Simulation summary

- SrSn2Te3 in Pmc21, neutral Ar interstitial, 24-atom cell: HSE06 calculated largest energy gap near the Fermi level 0.926 eV, calculated ε(lowest unoccupied) − ε(highest occupied) 0.926 eV
- BiSb<sub>3</sub>S<sub>6</sub> in P2<sub>1</sub>/m, #11, Zn<sub>Sb</sub> center (site 1 of 3), 1 in 12: HSE06 calculated largest energy gap near the Fermi level 1.421 eV, calculated ε(lowest unoccupied) − ε(highest occupied) 0.000 eV
- ordered HfSnS<sub>2.5</sub>Se<sub>1.5</sub> in P3m1, #156, Al<sub>Sn</sub> center (next to 3 S and 3 Se), 1 in 6: TASK calculated largest energy gap near the Fermi level 1.166 eV, calculated ε(lowest unoccupied) − ε(highest occupied) 0.000 eV
- orthorhombic calcium titanium trioxide in Pnma, #62, Ag<sub>Ti</sub> center, 1 in 8: HSE06 (remark: doubtful) calculated largest energy gap near the Fermi level 1.376 eV, net spin magnetisation per cell 0.500 μ_B, largest atomic spin magnetic moment 0.200 μ_B; vs lab value: undoped CaTiO3 (Pnma): band gap 3.5 eV (approximate value)